r2SCAN meta-GGA run on Ca1 Fe2 La1 O6 (#155), neutral Fe vacancy, 40-atom cell (remark: doubtful) finished: electronic DOS in a window of about ±0.4 eV centered on the Fermi energy = 0.141 states/eV per atom, spin polarisation in the vicinity of the Fermi level = 16.70 %